[HSE06] RbLaW₂O₈ (space group No. 12): calculated band gap = 5.21 eV
[HSE06] BiScSe3 (space group Pnma): calculated band gap = 1.69 eV
[r2SCAN] CrPd₆Te₂ (space group No. 119): calculated band gap = 0.00 eV
[HSE06] Gd₇Sc₈RhO₁₆ (space group No. 12): calculated band gap = 0.00 eV
[r2SCANh] Rb₂NiO₂ (space group No. 139): calculated band gap = 3.40 eV
[r2SCAN+rVV10] Li₆TlPb (space group No. 166): calculated band gap = 0.00 eV
[GW (G0W0@r2SCAN)] NaScTiO₄ (space group No. 26), start: r²SCAN: calculated band gap = 4.71 eV
[HSE06] BiCd₂SbO₆ (space group No. 4): calculated band gap = 2.97 eV